Computed values

At the harmonic transition-state theory on optB88-vdW//rev-vdW-DF2 level, the reaction Ru(Me-amd)2(CO)2* → Ru(Me-amd)2(CO)* + CO* on Ru(0001) precovered with 12.6 Si per nm² (1.59 nm² cell, Me-amd: N,N'-dimethylacetamidinate) (remark: the same calculation in rev-vdW-DF2 missed its lab check on clean surfaces' barriers; the layer has a lower arrangement that the search missed; the surface itself rearranges; the layer rearranges into a lower form than its reference; the search may have missed a lower arrangement of the layer; DFT didn't follow the whole path; may be too fast, as any rise to the separated fragments isn't counted) shows a log10 of the reaction probability per gas-surface collision at 300 °C of -4.8.
At the harmonic transition-state theory on rev-vdW-DF2 level, CO2* → CO* + O* on Mo(110) at a CO precoverage of 10.7 nm⁻² (1.12 nm² of surface per periodic cell) (remark: this method missed its lab check on clean surfaces' barriers; any barrier to entering the layer is left out; the saddle is mainly another motion than the bond's breaking) shows a log10 of the unblocked reaction probability per gas-surface encounter at 300 °C (no blocking by the layer) of -4.9.
According to harmonic transition-state theory on r2SCAN+rVV10//rev-vdW-DF2, the loss of one Cl atom from adsorbed RhCl(CO)2 to the Rh(111) surface, leaving Rh(CO)2* and Cl*, at a boron precoverage of 23.8 atoms per nm² (1.01 nm² of surface per periodic cell) (remark: the same calculation in rev-vdW-DF2 missed its lab check on clean surfaces' barriers; the layer has a lower arrangement that the search missed; the barrier may be too high, as the path starts above the reactants' lowest state; the saddle has no imaginary mode on a rigid slab; the surface itself rearranges; the layer rearranges into a lower form than its reference; the slab's lower magnetic state isn't used; may be too fast, as any rise to the separated fragments isn't counted) has a log10 of the reaction probability per gas-surface collision at 300 °C of 0.0.